transition-state theory on HSE06-D3(BJ)//r²SCAN+rVV10 run on a-Al2O3 (OH coverage 7.2 nm⁻²) after Ru(dmbd)(CO)3(g) → Ru(dmbd)(CO)2(ads) + CO(g), reaction Ru(dmbd)(CO)2* + H2 → Ru(dmbd)(CO)2(H2) (which leaves the surface), 10 Pa gas pressure, 1.11 nm² cell (remark: not checked against measurements; one patch of a glass that a learned potential made; the slab has a lower form) finished: kB T² d ln k/dT for the reaction from the adsorbed state at 250 °C = 0.75 eV, log10 of the surface reaction rate constant relative to the adsorbed state, k in s⁻¹, T = 250 °C = 4.7, log10(k_−1/s⁻¹) for the reverse step at 250 °C = 8.0, Arrhenius desorption energy E_des of the gaseous product, T = 250 °C = 0.71 eV, common logarithm of k_des in s⁻¹ for the volatile product at 250 °C = 11.2, log10 of the reactive sticking coefficient at 250 °C = -7.5
r²SCAN+rVV10 run on La-doped rutile TiO2 with 1 La replacing Ti and 1 interstitial Li per 8 formula units, lowest-energy config. found, stress σ = 0, s.g. P1 (remark: not checked against measurements; the rutile cell is partly reconstructed) finished: effective coordination number of La = 6.2, Δr_max(La) from the ideal site = 0.36 Å, Δr_max(O) from the ideal site = 0.62 Å, average Li bond length = 1.965 Å, minimum Li bond distance d_min = 1.886 Å, effective coordination number of Li = 4.3